SnZrMg<sub>2</sub>O<sub>6</sub> (P4/mmm) was studied in SevenNet-l3i5 (machine-learned potential), where its heat of formation equals -1.95 eV atom⁻¹.
Within PW91, BaSrIrO4 (I4mm) (remark: doubtful: it includes the strain energy of another functional's geometry) is found to have a heat of formation of -2.06 eV atom⁻¹.
PtIrW<sub>2</sub> (Pmm2) was studied in rSCAN (remark: doubtful: it includes the strain energy of another functional's geometry), where its heat of formation equals -0.27 eV atom⁻¹.
Ni<sub>3</sub>Fe<sub>5</sub>Sm<sub>4</sub> (P6<sub>3</sub>/mmc) was studied in PBE, where its heat of formation equals -0.12 eV atom⁻¹.
BaAu2O4 (I41/a) was studied in PBE (remark: doubtful: it includes the strain energy of another functional's geometry), where its heat of formation equals -1.11 eV atom⁻¹.
Within SevenNet-l3i5 (machine-learned potential), Hf4Ni3P8 (P-4m2) is found to have a heat of formation of -0.92 eV atom⁻¹.
Within PBEsol, SnSi2Ge3 (Imm2) is found to have a heat of formation of 0.04 eV atom⁻¹.
Ba2AuSbTe4 (Pmmm) was studied in PET-OMAD-S (machine-learned potential), where its heat of formation equals -0.64 eV atom⁻¹.